r2SCAN run on SnRhNiSc (space group F-43m) finished: average Bader volume of Sc = 10.0 Å3, average Bader volume of Ni = 14.8 Å3, average Bader volume of Rh = 20.0 Å3, average Bader volume of Sn = 18.4 Å3
r2SCAN run on Cu2PdHf (space group Pmmn) finished: average Bader volume of Hf = 12.9 Å3, average Bader volume of Pd = 18.2 Å3, average Bader volume of Cu = 13.7 Å3
r2SCAN+rVV10 run on AlAgTeSe (space group I212121) finished: average Bader volume of Ag = 23.9 Å3, average Bader volume of Al = 7.2 Å3, average Bader volume of Te = 42.5 Å3, average Bader volume of Se = 35.0 Å3
r2SCAN+rVV10 run on C16H6Cu2N16 (space group P21/c) finished: average Bader volume of Cu = 10.0 Å3, average Bader volume of C = 8.1 Å3, average Bader volume of N = 17.4 Å3, average Bader volume of H = 5.3 Å3
r2SCAN+U+rVV10 run on MnNaBr2Cl (space group Cmcm) finished: average Bader volume of Na = 9.8 Å3, average Bader volume of Mn = 12.0 Å3, average Bader volume of Br = 34.4 Å3, average Bader volume of Cl = 29.3 Å3
r2SCAN+U run on Mn2O3Br (space group Pnma) finished: average Bader volume of Mn = 8.1 Å3, average Bader volume of O = 12.7 Å3, average Bader volume of Br = 27.7 Å3
r2SCAN run on SnAgPt2 (space group P4/mmm) finished: average Bader volume of Pt = 18.8 Å3, average Bader volume of Ag = 14.7 Å3, average Bader volume of Sn = 15.2 Å3
r2SCAN run on CuPd9Sb2 (space group P4/mmm) finished: average Bader volume of Pd = 15.7 Å3, average Bader volume of Cu = 11.8 Å3, average Bader volume of Sb = 16.8 Å3
r2SCAN run on InY3 (space group Pm-3m) finished: average Bader volume of Y = 23.8 Å3, average Bader volume of In = 44.4 Å3
r2SCAN run on ordered Hf0.5Ti0.5SiAs (space group P4mm) finished: average Bader volume of Hf = 13.2 Å3, average Bader volume of Ti = 9.9 Å3, average Bader volume of Si = 17.1 Å3, average Bader volume of As = 21.4 Å3
r2SCAN run on InZnKF6 (space group P-31c) finished: average Bader volume of K = 20.8 Å3, average Bader volume of Zn = 8.7 Å3, average Bader volume of In = 11.4 Å3, average Bader volume of F = 16.8 Å3
r2SCAN+U run on maricite-type VMnAgO4 finished: average Bader volume of Ag = 17.5 Å3, average Bader volume of Mn = 10.1 Å3, average Bader volume of V = 7.3 Å3, average Bader volume of O = 13.2 Å3
r2SCAN run on InNbO4 (indium niobate) (space group P2/c) finished: average Bader volume of In = 11.5 Å3, average Bader volume of Nb = 9.1 Å3, average Bader volume of O = 13.0 Å3
r2SCAN+rVV10 run on AsTe2 (space group P-3m1) finished: average Bader volume of As = 21.9 Å3, average Bader volume of Te = 30.4 Å3
r2SCAN run on Zn4Pt5Mn (space group P4/mmm) finished: average Bader volume of Mn = 10.2 Å3, average Bader volume of Pt = 18.4 Å3, average Bader volume of Zn = 10.1 Å3
r2SCAN run on Pb3NiEr5 (space group P63/mcm) finished: average Bader volume of Er = 18.4 Å3, average Bader volume of Ni = 22.9 Å3, average Bader volume of Pb = 39.4 Å3
r2SCAN run on InAu2Lu2 (space group P4/mbm) finished: average Bader volume of Lu = 14.9 Å3, average Bader volume of Au = 27.2 Å3, average Bader volume of In = 26.5 Å3
r2SCAN+rVV10 run on Ac3CeCs4Se8 (space group R-3m) finished: average Bader volume of Cs = 39.9 Å3, average Bader volume of Ce = 22.3 Å3, average Bader volume of Ac = 26.3 Å3, average Bader volume of Se = 42.1 Å3
r2SCAN run on Sc2Ru5B2As (space group P4/mbm) finished: average Bader volume of Sc = 9.7 Å3, average Bader volume of Ru = 16.1 Å3, average Bader volume of B = 7.8 Å3, average Bader volume of As = 14.5 Å3
r2SCAN+rVV10 run on Ta2WTe6 (space group C2/m) finished: average Bader volume of Ta = 15.1 Å3, average Bader volume of W = 17.8 Å3, average Bader volume of Te = 31.8 Å3
r2SCAN+U run on LiMo3O16P3 (space group P-1) finished: average Bader volume of Li = 4.0 Å3, average Bader volume of Mo = 9.9 Å3, average Bader volume of P = 2.7 Å3, average Bader volume of O = 15.6 Å3
r2SCAN+U run on Mn2TlRb2F7 (space group I4/mmm) finished: average Bader volume of Rb = 25.3 Å3, average Bader volume of Tl = 25.8 Å3, average Bader volume of Mn = 9.6 Å3, average Bader volume of F = 14.8 Å3
r2SCAN run on CuTi2Si4 (space group Cmcm) finished: average Bader volume of Ti = 9.8 Å3, average Bader volume of Cu = 12.0 Å3, average Bader volume of Si = 16.3 Å3
r2SCAN+U+rVV10 run on CsPb2MnBr8 (space group P-1) finished: average Bader volume of Cs = 38.5 Å3, average Bader volume of Pb = 25.1 Å3, average Bader volume of Mn = 10.8 Å3, average Bader volume of Br = 36.9 Å3